Calculated properties

compound & case & theory & remark & equilibrium trap charge state with E$_F$ at E$_v$ of a-InGaZn$_4$O$_7$ [e] & stable charge state at the CBM of amorphous InGaZn$_4$O$_7$ [e] \\
\hline
zinc substituting for hafnium near the interface of amorphous HfO$_2$ on amorphous InGaZn$_4$O$_7$ & 1.9 Å from interface 2 in a-HfO$_2$, coordinated by 8 O & HSE06 & one site in one model; shallow levels aren't counted; includes a wider rearrangement of the stack & 0.00 & -2 \\